Calculations on hexagonal Ga₂GeN in P6₃/mmc with OFR2 yield an energy of formation of 0.15 eV/atom.